Calculated properties

Compound & Space group & System & Theory & Remark & Result \\
\hline
tetragonal AlCo$_{2}$Mn & P4/mmm & $\mathrm{Si_{Al}}$, 1/8 substitution & PBEsol+DMFT & - & largest paramagnetic-state d-shell local moment at long times 3.227 μB; maximum instantaneous local moment of a d shell 3.451 μB \\
MgPd5Te & P4/mmm & Se substituting for Te, 1 in 4 & DFT-HSE06 & - & electronic DOS in a window of about ±0.4 eV centered on the Fermi energy 0.223 states/eV per atom \\
tetragonal TaZrC$_{2}$ (100) surface & P4/nmm & film thickness 8.0 Å & r2SCAN+SOC & - & electronic DOS in a window of about ±0.2 eV centered on the Fermi energy 0.286 states/eV per atom \\
YScN2 & Cmmm & P substituting for N (site 4 of 4), 1 in 24 & r2SCAN+rVV10 & - & ΔE$_{sub}$ 2.76 eV \\
Tl3CdSb & P21/m & - & DFT (LDA) & - & electronic DOS in a window of about ±0.4 eV centered on the Fermi energy 0.431 states/eV per atom \\
cubic InPd$_{3}$ & Pm-3m & $\mathrm{Bi_{In}}$, 1/8 substitution & DFT-r2SCAN & - & electronic DOS in a window of about ±0.4 eV centered on the Fermi energy 0.663 states/eV per atom \\
tetragonal neptunium diarsenide (100) surface & P4/nmm & film thickness 5.9 Å & DFT-r2SCAN & - & electronic DOS in a window of about ±0.2 eV centered on the Fermi energy 0.893 states/eV per atom; spin polarization ratio near the Fermi energy 21.29 %; largest local spin magnetic moment μ$_{spin}$ 3.546 μB \\
K₂ZnO₂ & Ibam & - & r2SCAN+SOC & - & theoretical width of the largest electronic gap close to E$_{F}$ 2.672 eV; theoretical HOMO-LUMO gap 2.672 eV \\
tetragonal ZrY$_{2}$P$_{3}$ & I4/mmm & - & DFT-r2SCAN & doubtful: the average over energy may be far from the value at the Fermi level itself, and can even change the other way & electronic DOS in a window of about ±0.4 eV centered on the Fermi energy 0.273 states/eV per atom \\
InRhO3 & Pnma & (100) surface, 5.4 Å film & HISS & - & electron affinity (EA) 4.56 eV \\
Ni3In & P63/mmc & Mo substituting for In, 1 in 6 & BEEF-vdW & - & electronic DOS in a window of about ±0.4 eV centered on the Fermi energy 1.099 states/eV per atom; net spin magnetisation per cell 0.001 μB; largest local spin magnetic moment μ$_{spin}$ 0.000 μB \\
monoclinic In$_{5}$BAs$_{6}$ & Pm & - & DFT-r2SCAN & - & volume 25.8 Å3/atom \\